First-principles data

V₃Ag₂ (#139), (110) facet, slab thickness = 6.4 Å
functional: HISS
work function: 4.3 eV

In₂Ga₆As₅Sb₃ (#156), selenium atom occupying an antimony lattice site (next to 1 Ga and 3 In), on 1 of 9 sublattice sites
functional: SG4
remark: doubtful: it includes the strain energy of another functional's geometry
substitution energy: -0.8 eV

La2Pd4Zn3In (P-4m2), neutral La vacancy, 30-atom cell, from the pure elements
functional: TM
remark: doubtful: it includes the strain energy of another functional's geometry
formation energy: 4.3 eV

Hf₂TiCrC₄ (#12), (010) facet, slab thickness = 6.3 Å
functional: HSE06
calculated band gap: 0.0 eV

MnPt₅P (#123), neutral nitrogen interstitial defect, cell size N_atoms = 28
functional: PBEsol+DMFT
largest lasting moment of a d shell in the paramagnet: 4.107 μB
largest instantaneous moment of a d shell: 4.186 μB

ScHf₂Rh₄Zn (#166), (10-10) facet, slab thickness = 5.2 Å
functional: HSE12s
remark: doubtful: it includes the strain energy of another functional's geometry
surface energy: 2.0 J/m2

Ga₆N₂P₃As (#156), silicon atom occupying an arsenic lattice site, on 1 of 4 sublattice sites
functional: r2SCAN
remark: doubtful: the moment doesn't fit the electron count, so bands are partly filled on this k-mesh
net spin moment of the cell: 0.556 μB
largest spin moment on one atom: 0.105 μB

Ca3AgIn2 (P4/mmm), (110) surface, 10.5 Å film
functional: rev-vdW-DF2
remark: doubtful
density of states within about 0.2 eV of the Fermi level: 0.510 states/eV per atom

RbInPo (#63)
functional: r2SCAN
lattice constant a: 4.655 Å
lattice constant b: 19.59 Å
lattice constant c: 5.549 Å
density: 5.373 g/cm³
mean distance to the nearest neighbour: 3.254 Å
shortest distance between two atoms: 2.980 Å

Cu₄ZnCoPb₂Se₈ (#38)
functional: PBEsol
density: 6.473 g/cm³
mean distance to the nearest neighbour: 2.398 Å
lattice constant a: 8.145 Å
lattice constant b: 8.162 Å
lattice constant c: 11.00 Å
mean distance from Co to its 4 nearest neighbours: 2.268 Å

CaAg2S2 (P-3m1), (11-20) surface, 8.3 Å film
functional: r²SCAN+SOC
electron affinity: 3.5 eV

Pb₄SnSSe₄ (#87), (110) facet, slab thickness = 13.5 Å
functional: LDA
remark: doubtful: it includes the strain energy of another functional's geometry
surface energy: 0.4 J/m2

Cd₄SSeTe₂ (#121), polonium atom occupying a sulfur lattice site, on 1 of 4 sublattice sites
functional: SOGGA
calculated widest gap near the Fermi level: 0.370 eV
calculated gap between filled and empty levels: 0.370 eV

Y₂PtSi₃ (#69), neutral platinum vacancy, 24-site supercell, all Δμ = 0 relative to the elemental phases
functional: r2SCAN
formation energy: 3.3 eV

In₂Ga₃PAs₄ (#44)
functional: HSE06
formation energy: -0.4 eV/atom

TiMoCo3Pt3 (P-4m2)
functional: PBEsol
density of states within about 0.4 eV of the Fermi level: 1.014 states/eV per atom
spin polarisation near the Fermi level: -36.47 %
largest spin moment on one atom: 1.386 μB